Crystal  Symmetry  Case  Functional  Result
Ga₅In₃P₂Sb₆  Pmm2  point defect Se_P (next to 2 Ga and 2 In), 1 in every 4 substituted  r²SCAN  lattice parameter along the a axis 4.389 Å; lattice parameter b 4.351 Å; length of lattice vector c 24.45 Å; average of the 4 shortest interatomic distances from the doping site 2.700 Å; relative variation of the volume per atom 1.537 %
Bi₃SbS₃Te₃  Cm  point defect As_S (next to 3 Bi), 1 in every 9 substituted  rVV10  lattice parameter along the a axis 7.509 Å; lattice parameter b 4.297 Å; length of lattice vector c 19.38 Å; average of the 3 shortest interatomic distances from the doping site 2.749 Å; relative variation of the volume per atom 1.243 %
Sc₃PTe  P2₁/m  -  r²SCAN  lattice parameter along the a axis 6.403 Å; lattice parameter b 3.929 Å; length of lattice vector c 8.695 Å; volumetric mass density 4.477 g/cm³; mean distance to the closest neighbouring atom 2.733 Å; β (conventional cell) 95.67 degrees
Hf₂Ge  P6̄2m  point defect Zr_Hf (11-fold site), 1 in every 18 substituted  r²SCAN  lattice parameter along the a axis 7.346 Å; length of lattice vector c 3.748 Å; average of the 11 shortest interatomic distances from the doping site 3.069 Å; relative variation of the volume per atom 0.243 %